Computed values

Q: What does hybrid DFT (HSE06) give for a neutral sulfur vacancy (next to 3 Cd and 1 Zn) in trigonal ordered Mg0.25Cd0.5Zn0.25S [P3m1] (32-site supercell)?
A: The calculated largest energy gap near the Fermi level is 2.209 eV and the calculated ε(lowest unoccupied) − ε(highest occupied) is 2.209 eV.